Relaxed structures from a DFT study of SiF2I2 adsorbed on Co/Si-terminated CoSi2(110)

They can include metastable forms and reference structures, such as a clean host or a free molecule. Learned potentials proposed many of the starting structures, and made any amorphous part.

A slab (Co30F2I2Si61), relaxed in rev-vdW-DF2 with the first 54 atoms held:
95
Lattice="11.3475 0 0 -3.7825 10.6985 0 0 0 27.5" pbc="T T F"
Co 0 0 6
Si 6.935 0.446 6
Si 9.456 1.337 6
Co 5.043 1.783 6
Si 0.63 2.229 6
Si 3.152 3.12 6
Co -1.261 3.566 6
Si 5.674 4.012 6
Si 8.195 4.904 6
Co 3.783 5.349 6
Si -0.63 5.795 6
Si 1.891 6.687 6
Co -2.522 7.132 6
Si 4.413 7.578 6
Si 6.935 8.47 6
Co 2.522 8.915 6
Si -1.891 9.361 6
Si 0.63 10.253 6
Si 1.261 0.446 7.891
Co 8.195 0.892 7.891
Si 3.783 1.337 7.891
Si 6.304 2.229 7.891
Co 1.891 2.675 7.891
Si 8.826 3.12 7.891
Si 0 4.012 7.891
Co 6.935 4.458 7.891
Si 2.522 4.904 7.891
Si 5.043 5.795 7.891
Co 0.63 6.241 7.891
Si 7.565 6.687 7.891
Si -1.261 7.578 7.891
Co 5.674 8.024 7.891
Si 1.261 8.47 7.891
Si 3.782 9.361 7.891
Co -0.63 9.807 7.891
Si 6.304 10.253 7.891
Co 0 0 9.783
Si 6.935 0.446 9.783
Si 9.456 1.337 9.783
Co 5.043 1.783 9.783
Si 0.63 2.229 9.783
Si 3.152 3.12 9.783
Co -1.261 3.566 9.783
Si 5.674 4.012 9.783
Si 8.195 4.904 9.783
Co 3.783 5.349 9.783
Si -0.63 5.795 9.783
Si 1.891 6.687 9.783
Co -2.522 7.132 9.783
Si 4.413 7.578 9.783
Si 6.935 8.47 9.783
Co 2.522 8.915 9.783
Si -1.891 9.361 9.783
Si 0.63 10.253 9.783
Co 8.21 0.885 11.608
Co 6.936 4.468 11.614
Co 5.674 8.029 11.598
Co -0.644 9.803 11.615
Si 1.232 0.416 11.739
Si 3.807 1.319 11.697
Si 6.313 2.227 11.691
Co 1.892 2.656 11.678
Si 8.828 3.12 11.682
Si -0.008 4.008 11.676
Si 2.525 4.901 11.684
Si 5.043 5.803 11.696
Co 0.62 6.253 11.685
Si 7.584 6.699 11.738
Si -1.305 7.585 11.74
Si 1.265 8.497 11.698
Si 3.779 9.361 11.703
Si 6.334 10.259 11.742
Si 0.572 2.224 13.492
Si 3.233 3.136 13.498
Co 3.801 5.357 13.55
Si -0.695 5.762 13.485
Si 1.971 6.724 13.493
Si 6.806 8.427 13.537
Si 7.032 0.482 13.578
Si 9.389 1.33 13.557
Co 5.077 1.754 13.558
Co 10.071 3.56 13.552
Si 5.731 4.013 13.57
Si 8.137 4.859 13.55
Si 4.462 7.62 13.597
Co 2.521 8.955 13.565
Si -1.801 9.396 13.553
Si 0.579 10.232 13.581
Co 8.792 7.171 13.686
Co 7.572 10.652 13.689
I 11.068 0.062 16.395
I 8.647 6.91 16.396
F -0.936 9.7 17.077
Si -2.415 9.177 17.336
F -2.629 9.102 18.913

A slab (Co30F2I2Si61), relaxed in rev-vdW-DF2 with the first 54 atoms held:
95
Lattice="11.3475 0 0 -3.7825 10.6985 0 0 0 27.5" pbc="T T F"
Co 0 0 6
Si 6.935 0.446 6
Si 9.456 1.337 6
Co 5.043 1.783 6
Si 0.63 2.229 6
Si 3.152 3.12 6
Co -1.261 3.566 6
Si 5.674 4.012 6
Si 8.195 4.904 6
Co 3.783 5.349 6
Si -0.63 5.795 6
Si 1.891 6.687 6
Co -2.522 7.132 6
Si 4.413 7.578 6
Si 6.935 8.47 6
Co 2.522 8.915 6
Si -1.891 9.361 6
Si 0.63 10.253 6
Si 1.261 0.446 7.891
Co 8.195 0.892 7.891
Si 3.783 1.337 7.891
Si 6.304 2.229 7.891
Co 1.891 2.675 7.891
Si 8.826 3.12 7.891
Si 0 4.012 7.891
Co 6.935 4.458 7.891
Si 2.522 4.904 7.891
Si 5.043 5.795 7.891
Co 0.63 6.241 7.891
Si 7.565 6.687 7.891
Si -1.261 7.578 7.891
Co 5.674 8.024 7.891
Si 1.261 8.47 7.891
Si 3.782 9.361 7.891
Co -0.63 9.807 7.891
Si 6.304 10.253 7.891
Co 0 0 9.783
Si 6.935 0.446 9.783
Si 9.456 1.337 9.783
Co 5.043 1.783 9.783
Si 0.63 2.229 9.783
Si 3.152 3.12 9.783
Co -1.261 3.566 9.783
Si 5.674 4.012 9.783
Si 8.195 4.904 9.783
Co 3.783 5.349 9.783
Si -0.63 5.795 9.783
Si 1.891 6.687 9.783
Co -2.522 7.132 9.783
Si 4.413 7.578 9.783
Si 6.935 8.47 9.783
Co 2.522 8.915 9.783
Si -1.891 9.361 9.783
Si 0.63 10.253 9.783
Co 8.194 0.881 11.614
Co 6.92 4.464 11.608
Co 0.644 6.245 11.615
Co 5.673 8.019 11.598
Si 1.257 0.447 11.684
Si 3.789 1.341 11.676
Si 6.302 2.229 11.682
Co 1.89 2.692 11.676
Si 8.818 3.123 11.691
Si -0.024 4.03 11.698
Si 2.551 4.932 11.739
Si 5.014 5.788 11.742
Si 7.569 6.687 11.703
Si -1.266 7.551 11.698
Si 1.304 8.464 11.74
Si 3.764 9.35 11.738
Co -0.62 9.795 11.68
Si 6.305 10.244 11.696
Si 6.99 0.49 13.549
Si 0.553 2.214 13.5
Si 3.205 3.123 13.495
Si 4.538 7.62 13.536
Si -1.964 9.326 13.497
Si 0.687 10.283 13.489
Co 7.548 10.69 13.55
Si 9.402 1.337 13.569
Co 5.056 1.789 13.551
Co 10.054 3.595 13.559
Si 5.74 4.018 13.555
Si 8.1 4.868 13.576
Si -0.578 5.816 13.581
Si 1.803 6.653 13.552
Co 8.827 7.094 13.566
Si 6.886 8.428 13.596
Co 3.776 5.393 13.688
Co 2.553 8.879 13.685
I 4.066 5.288 16.395
I 2.7 9.137 16.398
F 0.943 6.346 17.085
Si 2.421 6.871 17.34
F 2.642 6.948 18.915

A slab (Co30F2I2Si61), relaxed in rev-vdW-DF2 with the first 54 atoms held:
95
Lattice="11.3475 0 0 -3.7825 10.6985 0 0 0 27.5" pbc="T T F"
Co 0 0 6
Si 6.935 0.446 6
Si 9.456 1.337 6
Co 5.043 1.783 6
Si 0.63 2.229 6
Si 3.152 3.12 6
Co -1.261 3.566 6
Si 5.674 4.012 6
Si 8.195 4.904 6
Co 3.783 5.349 6
Si -0.63 5.795 6
Si 1.891 6.687 6
Co -2.522 7.132 6
Si 4.413 7.578 6
Si 6.935 8.47 6
Co 2.522 8.915 6
Si -1.891 9.361 6
Si 0.63 10.253 6
Si 1.261 0.446 7.891
Co 8.195 0.892 7.891
Si 3.783 1.337 7.891
Si 6.304 2.229 7.891
Co 1.891 2.675 7.891
Si 8.826 3.12 7.891
Si 0 4.012 7.891
Co 6.935 4.458 7.891
Si 2.522 4.904 7.891
Si 5.043 5.795 7.891
Co 0.63 6.241 7.891
Si 7.565 6.687 7.891
Si -1.261 7.578 7.891
Co 5.674 8.024 7.891
Si 1.261 8.47 7.891
Si 3.782 9.361 7.891
Co -0.63 9.807 7.891
Si 6.304 10.253 7.891
Co 0 0 9.783
Si 6.935 0.446 9.783
Si 9.456 1.337 9.783
Co 5.043 1.783 9.783
Si 0.63 2.229 9.783
Si 3.152 3.12 9.783
Co -1.261 3.566 9.783
Si 5.674 4.012 9.783
Si 8.195 4.904 9.783
Co 3.783 5.349 9.783
Si -0.63 5.795 9.783
Si 1.891 6.687 9.783
Co -2.522 7.132 9.783
Si 4.413 7.578 9.783
Si 6.935 8.47 9.783
Co 2.522 8.915 9.783
Si -1.891 9.361 9.783
Si 0.63 10.253 9.783
Co 1.887 2.673 11.622
Co 0.63 6.258 11.608
Co 5.659 8.027 11.633
Co -0.611 9.799 11.606
Si 1.269 0.431 11.693
Co 8.19 0.874 11.681
Si 3.785 1.335 11.686
Si 6.295 2.228 11.683
Si 8.837 3.113 11.685
Si 0 4.027 11.686
Co 6.94 4.463 11.691
Si 2.518 4.908 11.687
Si 5.024 5.8 11.691
Si 7.569 6.711 11.694
Si -1.268 7.583 11.702
Si 3.749 9.336 11.745
Si 6.325 10.243 11.697
Si 1.295 8.479 11.756
Si 6.88 0.444 13.495
Si 9.534 1.353 13.5
Si 0.671 2.223 13.548
Si 3.112 3.116 13.541
Co -1.236 3.573 13.547
Si 5.588 3.99 13.487
Si 8.285 4.946 13.485
Si 4.455 7.571 13.544
Co 5.027 1.773 13.557
Co 3.753 5.366 13.563
Si -0.578 5.831 13.583
Si 1.807 6.628 13.554
Co -2.519 7.173 13.567
Si 6.902 8.45 13.553
Si -1.797 9.4 13.581
Si 0.548 10.246 13.562
Co -3.754 10.669 13.563
Co 2.52 8.898 13.704
I 2.251 8.817 16.384
F 8.514 0.316 16.741
F 5.54 8.594 16.938
Si 4.382 9.595 17.368
I 4.293 9.762 19.782

A slab (Co30F2I2Si61), relaxed in rev-vdW-DF2 with the first 54 atoms held:
95
Lattice="11.3475 0 0 -3.7825 10.6985 0 0 0 27.5" pbc="T T F"
Co 0 0 6
Si 6.935 0.446 6
Si 9.456 1.337 6
Co 5.043 1.783 6
Si 0.63 2.229 6
Si 3.152 3.12 6
Co -1.261 3.566 6
Si 5.674 4.012 6
Si 8.195 4.904 6
Co 3.783 5.349 6
Si -0.63 5.795 6
Si 1.891 6.687 6
Co -2.522 7.132 6
Si 4.413 7.578 6
Si 6.935 8.47 6
Co 2.522 8.915 6
Si -1.891 9.361 6
Si 0.63 10.253 6
Si 1.261 0.446 7.891
Co 8.195 0.892 7.891
Si 3.783 1.337 7.891
Si 6.304 2.229 7.891
Co 1.891 2.675 7.891
Si 8.826 3.12 7.891
Si 0 4.012 7.891
Co 6.935 4.458 7.891
Si 2.522 4.904 7.891
Si 5.043 5.795 7.891
Co 0.63 6.241 7.891
Si 7.565 6.687 7.891
Si -1.261 7.578 7.891
Co 5.674 8.024 7.891
Si 1.261 8.47 7.891
Si 3.782 9.361 7.891
Co -0.63 9.807 7.891
Si 6.304 10.253 7.891
Co 0 0 9.783
Si 6.935 0.446 9.783
Si 9.456 1.337 9.783
Co 5.043 1.783 9.783
Si 0.63 2.229 9.783
Si 3.152 3.12 9.783
Co -1.261 3.566 9.783
Si 5.674 4.012 9.783
Si 8.195 4.904 9.783
Co 3.783 5.349 9.783
Si -0.63 5.795 9.783
Si 1.891 6.687 9.783
Co -2.522 7.132 9.783
Si 4.413 7.578 9.783
Si 6.935 8.47 9.783
Co 2.522 8.915 9.783
Si -1.891 9.361 9.783
Si 0.63 10.253 9.783
Co 8.216 0.881 11.602
Co 6.93 4.46 11.618
Co 5.674 8.042 11.606
Co -0.645 9.808 11.633
Si 1.232 0.412 11.739
Si 3.806 1.317 11.69
Si 6.32 2.219 11.688
Co 1.883 2.66 11.727
Si 8.823 3.118 11.683
Si -0.015 4.024 11.683
Si 2.526 4.911 11.682
Si 5.047 5.811 11.682
Co 0.633 6.25 11.671
Si 7.565 6.694 11.689
Si -1.28 7.58 11.696
Si 1.267 8.491 11.699
Si 3.773 9.363 11.704
Si 6.338 10.259 11.756
Si 3.303 3.157 13.447
Si 0.508 2.194 13.462
Si 8.147 4.909 13.54
Co 3.81 5.371 13.54
Si -0.688 5.784 13.506
Si 1.952 6.714 13.506
Si 7.035 0.472 13.579
Si 9.36 1.336 13.569
Co 5.088 1.749 13.553
Co 10.055 3.566 13.553
Si 5.732 4.018 13.57
Co 8.803 7.151 13.569
Si 4.465 7.622 13.581
Si 6.848 8.398 13.553
Co 2.523 8.949 13.572
Si -1.843 9.358 13.551
Si 0.597 10.236 13.559
Co 7.56 10.672 13.706
I 7.259 10.488 16.383
I 1.816 3.242 16.832
F 2.954 0.137 17.009
Si 1.631 0.902 17.446
F 1.482 0.742 19.022

A slab (Co30F2I2Si61), relaxed in rev-vdW-DF2 with the first 54 atoms held:
95
Lattice="11.3475 0 0 -3.7825 10.6985 0 0 0 27.5" pbc="T T F"
Co 0 0 6
Si 6.935 0.446 6
Si 9.456 1.337 6
Co 5.043 1.783 6
Si 0.63 2.229 6
Si 3.152 3.12 6
Co -1.261 3.566 6
Si 5.674 4.012 6
Si 8.195 4.904 6
Co 3.783 5.349 6
Si -0.63 5.795 6
Si 1.891 6.687 6
Co -2.522 7.132 6
Si 4.413 7.578 6
Si 6.935 8.47 6
Co 2.522 8.915 6
Si -1.891 9.361 6
Si 0.63 10.253 6
Si 1.261 0.446 7.891
Co 8.195 0.892 7.891
Si 3.783 1.337 7.891
Si 6.304 2.229 7.891
Co 1.891 2.675 7.891
Si 8.826 3.12 7.891
Si 0 4.012 7.891
Co 6.935 4.458 7.891
Si 2.522 4.904 7.891
Si 5.043 5.795 7.891
Co 0.63 6.241 7.891
Si 7.565 6.687 7.891
Si -1.261 7.578 7.891
Co 5.674 8.024 7.891
Si 1.261 8.47 7.891
Si 3.782 9.361 7.891
Co -0.63 9.807 7.891
Si 6.304 10.253 7.891
Co 0 0 9.783
Si 6.935 0.446 9.783
Si 9.456 1.337 9.783
Co 5.043 1.783 9.783
Si 0.63 2.229 9.783
Si 3.152 3.12 9.783
Co -1.261 3.566 9.783
Si 5.674 4.012 9.783
Si 8.195 4.904 9.783
Co 3.783 5.349 9.783
Si -0.63 5.795 9.783
Si 1.891 6.687 9.783
Co -2.522 7.132 9.783
Si 4.413 7.578 9.783
Si 6.935 8.47 9.783
Co 2.522 8.915 9.783
Si -1.891 9.361 9.783
Si 0.63 10.253 9.783
Co 1.891 2.692 11.609
Co 6.92 4.461 11.635
Co 0.649 6.233 11.607
Co -0.634 9.805 11.622
Si 1.261 0.46 11.687
Co 8.2 0.897 11.691
Si 3.779 1.341 11.687
Si 6.285 2.233 11.691
Si 8.831 3.143 11.693
Si -0.007 4.016 11.702
Si 5.01 5.771 11.744
Si 7.585 6.678 11.697
Si -1.253 7.564 11.694
Co 5.668 8.007 11.679
Si 1.263 8.468 11.686
Si 3.773 9.36 11.683
Si 6.316 10.245 11.685
Si 2.556 4.913 11.756
Co 0.025 0.007 13.547
Si 6.849 0.423 13.487
Si 9.546 1.379 13.485
Si 5.711 4.003 13.541
Si 8.17 4.886 13.549
Si 4.36 7.578 13.496
Si 7.01 8.486 13.502
Si -1.85 9.357 13.548
Si 0.59 10.247 13.542
Co 5.015 1.799 13.563
Si 0.684 2.264 13.583
Si 3.069 3.063 13.554
Co -1.257 3.604 13.567
Si -0.539 5.834 13.58
Si 1.807 6.68 13.561
Co -2.495 7.105 13.564
Co 2.505 8.904 13.557
Co 3.781 5.334 13.704
I 3.512 5.243 16.384
F 5.915 7.523 16.761
F 6.809 5.13 16.921
Si 5.618 6.083 17.369
I 5.535 6.214 19.786
